## Ce₂Ir₃Al₉ (space group Cmcm, #63)
r2SCAN meta-GGA results
formation energy: -0.90 eV/atom

## La₂Rh(112) surface (space group Pnma, #62)
r2SCAN meta-GGA results
surface energy: 0.83 J/m2